C-type Y2O3, Al_Y center, q = +2, point group C2 | RPBE at r²SCAN's lattice | average Al–O bond length over 4 bonds to the defect Al: 1.855 angstrom